Computed values

At the DFT-r2SCAN level, the Ba(Si) defect in c-elemental silicon (remark: this charge state isn't settled; may be far off, from a poor partition) shows a barium Bader net charge at a total defect charge of +2 of 1.26 e.
At the DFT-r2SCAN level, the Ba(Al) defect in zinc-blende aluminium arsenide (No. 216) shows a barium Bader net charge at a total defect charge of +1 of 1.27 e, a barium Bader net charge at a total defect charge of 0 of 1.25 e and a barium Bader net charge at a total defect charge of -1 of 1.23 e.